First-principles data

| Crystal | Case | Theory | Magnetization integrated over the atomic spheres of the Br at 14.8 fs [Bohr magnetons] | Magnetization integrated over the atomic spheres of the Br at 28.3 fs [Bohr magnetons] | Magnetization integrated over the atomic spheres of the Br at 44.8 fs [Bohr magnetons] | Magnetization integrated over the atomic spheres of the Br at 62.8 fs [Bohr magnetons] | Magnetization integrated over the atomic spheres of the Br at 83.8 fs [Bohr magnetons] | Magnetization integrated over the atomic spheres of the Br at 106.3 fs [Bohr magnetons] |
|---|---|---|---|---|---|---|---|---|
| m-HfO2(-111) bearing 2.3 nm⁻² terminal and 2.3 nm⁻² bridging OH, then with Br substituted for OH at 3.1 nm⁻² | recoil ejection of Br from the surface, kick along the outward normal to the Br atom, which has 2 Br-Hf bonds to the surface and lies 0.29 Å below the highest atom, 1.31 nm² cell at 0 K, one trajectory after a recoil of 6.028 eV | r2SCAN molecular dynamics | 0.00 | 0.00 | 0.00 | 0.00 | 0.00 | 0.00 |